Crystal  Space group  Functional  Mean Li-site bond distance (CN = 6) [Å]
Li2OsRuF12  C2  GGA-PBEsol  2.036
Li<sub>2</sub>YAsO<sub>4</sub>  #10  r²SCAN  2.269
LaLi2BiS4  P2/m  r²SCAN  2.777